DFT results

formula, space group, case, functional, result
AlGaPSb(11-20) surface, #160, film 4.1 angstroms in thickness, PBEsol, electron affinity χ 3.77 eV
Al2In2As3Sb, #38, -, PET-OMAD-S (machine-learned potential), Voigt–Reuss–Hill shear modulus 26.92 GPa; Young's modulus E in the Hill approximation 69.49 GPa; highest Γ-point phonon frequency of the simulation cell 336.5 cm-1; ν (Hill average) 0.291; Vickers hardness (empirical model) 4.065 GPa; polycrystalline longitudinal sound velocity 4.335 km/s
Mg2ZnO3, Immm, "(001) surface, 13.6 Å film", SevenNet-0+D3(BJ) (machine-learned potential), specific surface energy 2.50 J m⁻²
NbZrTa2HfC5, #44, -, MACE-MPA-0 (machine-learned potential), heat of formation -0.78 eV atom⁻¹